First-principles data

An H atom (of a hydroxyl; nearest O at 0.967 and 2.45 Å; its O has Ga at 2.15 Å (which has 5 O), In at 2.16 Å (5 O)) at interstitial H (charge +1; as a hydroxyl; nearest metals Ga at 2.6 Å, In at 2.6 Å, In at 2.6 Å, In at 3.0 Å and Zn at 3.2 Å) in a-InGaZnO (In:Ga:Zn = 3:1:1) was studied in HSE06 on r2SCAN geometries (remark: such values missed their lab check, which had only other elements; a learned potential made the glass), where its ²H quadrupole coupling C_Q (eQV_zz/h) equals 0.302 MHz and its quadrupolar asymmetry equals 0.03.
the gas-phase reaction [TiF4]2 → 2 TiF4 was studied in ωB97M-V//PBE0-D3(BJ) (remark: not checked against measurements), where its dissociation enthalpy at 298 K equals 33.1 kJ/mol, its free energy change ΔG for the reaction at 298 K, 1 bar equals -10 kJ/mol, its free energy change ΔG for the reaction at 500 K, 1 bar equals -43 kJ/mol and its free energy change ΔG for the reaction at 700 K, 1 bar equals -74 kJ/mol.